Crystal & Symmetry & Case & Functional & Result \\
\hline
Ba2RuZnN & P4/mmm & - & SevenNet-0 (machine-learned potential) & softest optical mode frequency at q = 0 (negative if unstable) 26.39 cm^-1 \\
rhombohedral NiPbBr$_{6}$ & R$\bar{3}$ & - & optB88-vdW & softest optical mode frequency at q = 0 (negative if unstable) 40.65 cm^-1 \\
orthorhombic Al$_{5}$As$_{4}$Sb & Imm2 & - & PET-MAD-S 1.6 (machine-learned potential) & softest optical mode frequency at q = 0 (negative if unstable) 64.17 cm^-1 \\
tetragonal copper selenophosphate & I$\bar{4}$2m & - & PET-OMAD-S (machine-learned potential) & softest optical mode frequency at q = 0 (negative if unstable) 57.13 cm^-1 \\
CsHI2 & I4/mcm & - & DFT (PBEsol) & softest optical mode frequency at q = 0 (negative if unstable) 18.74 cm^-1; mean high-frequency relative permittivity 3.403; direction-averaged n(0) 1.845; n$_{e}$ − n$_{o}$ -0.250 \\
orthorhombic MgHgZn$_{3}$S$_{5}$ & Imm2 & - & PET-MAD-S 1.6 (machine-learned potential) & softest optical mode frequency at q = 0 (negative if unstable) 26.31 cm^-1 \\
tetragonal YRh$_{2}$B$_{2}$C & I4/mmm & at 20 GPa & optB88-vdW & softest optical mode frequency at q = 0 (negative if unstable) 128.4 cm^-1 \\
tetragonal Ru$_{4}$Cu & I4/m & - & MACE-MPA-0 (machine-learned potential) & softest optical mode frequency at q = 0 (negative if unstable) 119.5 cm^-1 \\
triclinic Ge$_{3}$H$_{10}$Cl$_{2}$N$_{2}$O$_{4}$ & P$\bar{1}$ & - & MACE-MPA-0+D3(BJ) (machine-learned potential) & softest optical mode frequency at q = 0 (negative if unstable) 37.71 cm^-1 \\
monoclinic Fe$_{2}$Pt$_{2}$CoNi$_{2}$ & C2/m & - & PET-OMat-S (machine-learned potential) & softest optical mode frequency at q = 0 (negative if unstable) 107.7 cm^-1 \\
trigonal B$_{6}$PN$_{3}$Sb$_{2}$ & P3m1 & - & GAM & softest optical mode frequency at q = 0 (negative if unstable) 40.80 cm^-1 \\
orthorhombic CsCuSe & Cmcm & - & DFT (r2SCAN) & softest optical mode frequency at q = 0 (negative if unstable) 22.42 cm^-1 \\
rhombohedral Ga$_{4}$Al$_{3}$N$_{4}$As$_{3}$ & R3m & - & PET-OMAD-S (machine-learned potential) & softest optical mode frequency at q = 0 (negative if unstable) 35.14 cm^-1 \\
rhombohedral In$_{2}$AsPO$_{6}$ & R3m & - & MACE-MPA-0+D3(BJ) (machine-learned potential) & softest optical mode frequency at q = 0 (negative if unstable) -47.35 cm^-1 \\
triclinic C$_{16}$H$_{20}$S$_{2}$ & P$\bar{1}$ & at 2 GPa & CHGNet 0.3.0+D3(BJ) (machine-learned potential) & softest optical mode frequency at q = 0 (negative if unstable) 41.21 cm^-1 \\
orthorhombic AuTl & Pnma & - & hybrid DFT (HSE06) & softest optical mode frequency at q = 0 (negative if unstable) 23.29 cm^-1 \\